DFT results

r²SCAN+rVV10 gives the reaction O-Hf(NEtMe)3* + AcOH → O-Hf(NEtMe)2(OAc)* + HNEtMe (co-reactant's ligand exchange; following O-H* + Hf(NEtMe)4 → O-Hf(NEtMe)3* + HNEtMe; the grafted Hf is bonded to one O and one OH of the surface) on α-cristobalite SiO2(101) with 4.9 single Si-OH groups per nm² (slab model with a 1.63 nm² lateral cell) a zero-point correction to the adsorption energy before reaction of 0.04 eV.
r²SCAN+rVV10 gives the ligand transfer F* + SiH2Cl2 → Cl* + SiH2FCl, which hands Cl to a top Li atom (originally bonded to 5 F) on LiF(100) slab (periodic surface cell, 1.18 nm² in area) a zero-point correction to the adsorption energy before reaction of 0.02 eV and a zero-point correction to the reaction energy (from the separated reactants to the separated products) of 0.01 eV.
r²SCAN+rVV10 predicts that the reaction NH2N(CH3)2(g) → NH2* + N(CH3)2* (dissociative adsorption) at the two atoms of one dimer (bare As and bare As) on clean GaAs(001)-c(4×4)β surface (middle dimer in its block, cell area 1.28 nm²) has a zero-point correction to the adsorption energy before reaction of 0.04 eV.